{"formula": "regular Si-Si bond with an added F atom near the SiO2/relaxed Si0.5Ge0.5(001) interface", "case": "depth in Si0.5Ge0.5 = 0.7 Å, relative to interface 2", "xc": "DFT-r2SCAN", "remark": "one site in one model; the passivant doesn't stay bonded at the defect; not checked against measurements", "energy cost of removing the bound F as a free atom with E_F at mid-gap of Si0.5Ge0.5 [eV]": 3.99, "binding energy relative to an isolated F atom with the Fermi level at the conduction band minimum of Si0.5Ge0.5 (positive = bound) [eV]": 4.29}
{"formula": "an O vacancy with added F near the interface of Al2O3 on Ge(001)", "case": "0.4 Å into the amorphous Al2O3 from interface 1, the upper (001) face of Ge against Al2O3", "xc": "DFT-r2SCAN", "remark": "one site in one model; includes a wider rearrangement of the stack; the carrier is trapped on other atoms nearby; its rebonding leaves an atom further out short of a bond; not checked against measurements", "energy released on binding a free F atom, with the defect in charge state -2 both before and after [eV]": 4.84}
{"formula": "near-interface V_O–F defect in the m-HfO2(001)/a-SiO2 stack", "case": "z = 5.9 Å into m-HfO2, with z = 0 at interface 1", "xc": "HISS", "remark": "one site in one model; not checked against measurements", "energy released on binding a free F atom, with the defect in charge state +1 both before and after [eV]": 7.22, "energy released on binding a free F atom, with the defect in charge state 0 both before and after [eV]": 5.70, "energy released on binding a free F atom, with the defect in charge state -1 both before and after [eV]": 5.53, "binding energy (positive if bound) relative to a free F atom (Fermi level at the VBM of monoclinic HfO2) [eV]": 3.08, "binding energy (positive if bound) relative to a free F atom (Fermi level at mid-gap of monoclinic HfO2) [eV]": 6.34, "binding energy (positive if bound) relative to a free F atom (Fermi level at the CBM of monoclinic HfO2) [eV]": 5.40}
{"formula": "a C dangling bond (backed by three Si) with added F near the interface of SiO2 on the polar faces of 4H-SiC (model 2)", "case": "0.9 Å into the 4H-SiC from interface 2, the C face, (000-1), of 4H-SiC against SiO2", "xc": "HISS", "remark": "one site in one model; the site was built around H, so may be tight; a lower structure may be missing; not checked against measurements", "energy released on binding a free F atom, with the defect in charge state 0 both before and after [eV]": 3.51, "E_bind relative to an isolated F atom (Fermi energy at the 4H-SiC VBM, positive for exothermic binding) [eV]": 3.51, "binding energy relative to an isolated F atom with the Fermi level at midgap of 4H-SiC (positive = bound) [eV]": 3.51, "E_b vs. free F atom (E_F = E_c of 4H-SiC, > 0 if bound) [eV]": 1.95}